Computed values

La2PdPtGa4Al8 (space group I4/mmm) / PBEsol / average DOS within approximately ±0.4 eV of the Fermi level: 0.222 states/eV per atom / mixing enthalpy with respect to P4/mmm LaPdGa$_2$Al$_4$ and P4/mmm LaPtGa$_2$Al$_4$: 1.408 meV per atom